Calculations on Na5Sn2 (R-3m) with the bands' velocities (r²SCAN, with PBEsol's spin-orbit correction) yield a r2SCAN plasma frequency of 2.80 eV.
With DFT-r2SCAN, we obtain for YSc2O4 (Cmcm) a r2SCAN plasma frequency of 2.85 eV, a line resistivity at 8 nm linewidth and 300 K (square cross-section, r2SCAN) of 36.1 μΩ·cm, a phonon-limited electrical resistivity at 77 K from the Ziman formula of 4.41 μΩ·cm, a Drude relaxation time at room temperature (r2SCAN) of 10.6 fs, a temperature coefficient of the phonon-limited resistivity at room temperature in r2SCAN of 0.440 % per K and a resistivity ratio of the least conductive to the most conductive direction at the r2SCAN level of 7.23.